Formula & Symmetry & Case & Functional & Remark & Result \\
\hline
C17H22O5S & P1 & - & r2SCAN+rVV10 shifted to the HSE06 gap & - & refractive index at 589 nm (at 8° from b) 1.61; refractive index at 589 nm (at 18° from a) 1.76; refractive index at 589 nm (nearly perpendicular to the ab plane) 1.81 \\
MnSbSe2I & C2/m & - & r2SCAN+rVV10 & - & hole density of states mass 2.4 m_e; effective density of valence states at 300 K 9.2e+19 per cm³; distance to the next valence band of its spin 0.02 eV \\
CsKCdCl4 & P21/m & - & r2SCAN+rVV10 shifted to the HSE06 gap & - & refractive index at 589 nm (along b) 1.64; refractive index at 589 nm (along a) 1.66; refractive index at 589 nm (perpendicular to the ab plane) 1.66 \\
Li6Hf2O7 & C2/c & - & r2SCAN & - & formation energy -2.8 eV per atom \\
GdTe2 & P4/nmm & - & r2SCAN+rVV10 & - & sizes of spin moments (with spin-orbit coupling, Gd) 7.02 μB \\
Ca4SnP & P4/mmm & 119Sn Mössbauer parameters & r2SCAN & - & isomer shift against CaSnO3 or SnO2 (Sn) 1.75 mm/s; quadrupole splitting (Sn) -0.21 mm/s; field gradient Vzz (Sn) 2.55 ×10²¹ V/m²; field gradient's asymmetry (Sn) 0.00 \\
Ca2MgPt3Ge4 & P-4m2 & - & r2SCAN & - & shear modulus 29.3 GPa; Young's modulus 80.1 GPa; Poisson ratio 0.37; density 8.46 g/cm³; hydrostatic bulk modulus 99.7 GPa; universal anisotropy index 0.40 \\
KTbP2O7·2H2O & P21/c & - & r2SCAN & - & electrons per atom (filled shells, K 3p) 6.0; band centre from the valence band top (filled shells, K 3p) -10.97 eV; electrons per atom (filled shells, Tb 5d) 1.2; band centre from the valence band top (filled shells, Tb 5d) -3.44 eV; electrons per atom (filled shells, H 1s) 0.4; band centre from the valence band top (filled shells, H 1s) -6.70 eV \\
ZrTiCuIn & P4mm & - & r2SCAN & - & nearest neighbours (Ti–Cu) 2.63 Å; nearest neighbours (Zr–Cu) 2.85 Å; nearest neighbours (Ti–In) 2.99 Å \\
LaCu8Al4 & I4/mmm & - & r2SCAN & - & mean Bader basin volume (La) 20.2 Å³; mean Bader basin volume (Cu) 16.0 Å³; mean Bader basin volume (Al) 10.1 Å³ \\
CoFeCrO4 & P41 & - & r2SCAN+U & - & other spins edge below the valence band top 0.12 eV; other spins edge above the conduction band bottom 0.77 eV \\
Ce5YP6 & C2/m & - & r2SCAN & - & volume 25 Å³ per atom \\
V2W4Mo3 & P-3m1 & - & r2SCAN & - & mean Bader basin volume (V) 10.2 Å³; mean Bader basin volume (W) 17.5 Å³; mean Bader basin volume (Mo) 15.4 Å³ \\
HfFeNi4 & F-43m & - & r2SCAN & - & colour CIELAB (L*) 83; colour CIELAB (a*) 4; colour CIELAB (b*) 10; colour CIELAB (C*) 11 \\
AgAu5Si & P4/mmm & - & r2SCAN & - & resistivity times mean free path along worst axis 11.2 ×10⁻¹⁶ Ω m² \\
C14H8F16I2N2 & P-1 & - & r2SCAN+rVV10 & - & mean Bader basin volume (C) 6.3 Å³; mean Bader basin volume (H) 6.3 Å³; mean Bader basin volume (N) 22.4 Å³; mean Bader basin volume (I) 45.7 Å³; mean Bader basin volume (F) 14.2 Å³ \\
orthorhombic Sb2O3 & Pccn & - & r2SCAN & - & elastic constant (C44) 27.2 GPa; elastic constant (C55) 17.4 GPa; elastic constant (C66) 21.1 GPa \\
Na3PmCl6 & R3 & - & r2SCAN+rVV10 & - & electron effective mass 4.50 electron masses \\
Hf2Ni & I4/mcm & - & r2SCAN & - & formation energy -0.3 eV per atom \\
Ca3AsBr2Cl & P4/mmm & - & r2SCAN + spin-orbit coupling & - & valence split off energy 0.22 eV; valence spin splitting 0.00 meV; valence spin splitting coefficient α 0.00 eV Å; conduction spin splitting 0.00 meV; conduction spin splitting coefficient α 0.00 eV Å \\
NiGaCrO4 & Imma & - & r2SCAN+U & - & elastic constant (C11) 336 GPa; elastic constant (C12) 137 GPa; elastic constant (C13) 169 GPa; elastic constant (C22) 342 GPa; elastic constant (C23) 161 GPa; elastic constant (C33) 309 GPa \\
CsCeS3 & C2/m & - & r2SCAN+rVV10 & - & distance to the next valence band 0.34 eV \\
SrIrSi3 & I4mm & - & r2SCAN & - & mean Bader charge (Sr) 1.36 e; mean Bader charge (Ir) -2.08 e; mean Bader charge (Si) 0.24 e \\
KZnSbTe3 & P21/m & - & r2SCAN+rVV10 & - & mean Bader charge (K) 0.81 e; mean Bader charge (Zn) 0.56 e; mean Bader charge (Sb) 0.71 e; mean Bader charge (Te) -0.69 e \\
Na4Tb3ScS8 & R-3m & - & r2SCAN shifted to the HSE06 gap & 4f levels left out & onset of direct absorption at 1 per μm 3.64 eV; calculated onset above band gap 0.66 eV; onset of direct absorption at 10 per μm 3.88 eV; direct absorption at 589 nm 0.00 per μm; efficiency of an ideal solar cell 0.5 μm thick by direct absorption 1.2 % \\
C10H14CrN2NaO8 & C2/c & - & r2SCAN+rVV10 & - & mean Bader charge (Na) 0.91 e; mean Bader charge (Cr) 1.83 e; mean Bader charge (C) 0.84 e; mean Bader charge (O) -1.26 e; mean Bader charge (N) -1.11 e; mean Bader charge (H) 0.08 e \\
Ca5P3F & P63/mcm & - & r2SCAN & - & field gradient Vzz (P) -1.72 ×10²¹ V/m²; field gradient's asymmetry (P) 0.84; field gradient Vzz (F) 2.39 ×10²¹ V/m²; field gradient's asymmetry (F) 0.00 \\
TaVSi & P-62m & - & r2SCAN & - & electrons per atom (filled shells, Ta 5d) 4.2; band centre from the Fermi level (filled shells, Ta 5d) -2.77 eV; electrons per atom (filled shells, V 3d) 4.0; band centre from the Fermi level (filled shells, V 3d) -1.95 eV; electrons per atom (filled shells, Si 3p) 3.0; band centre from the Fermi level (filled shells, Si 3p) -3.95 eV \\
ScGaF6 & Fm-3m & - & r2SCAN & - & distance to the next conduction band 0.00 eV; hole mass 3.7 m_e; hole density of states mass 17 m_e; effective density of valence states at 300 K 1.7e+21 per cm³; distance to the next valence band 0.00 eV \\
MgIn8Sn2 & C2/m & - & r2SCAN & - & plasma frequency 4.75 eV; rms Fermi velocity 8.18 ×10⁵ m/s; resistivity times mean free path 19.1 ×10⁻¹⁶ Ω m²; lowest plasma frequency 3.87 eV; highest plasma frequency 5.41 eV; resistivity times mean free path along best axis 15.3 ×10⁻¹⁶ Ω m² \\
Y3Mg3NiPt2 & P-62m & - & r2SCAN & - & mean Bader basin volume (Y) 16.5 Å³; mean Bader basin volume (Mg) 7.7 Å³; mean Bader basin volume (Ni) 39.4 Å³; mean Bader basin volume (Pt) 37.8 Å³ \\
MnCu4Zn5 & P4/mmm & - & r2SCAN & - & magnetic moment 0.0 μB per atom \\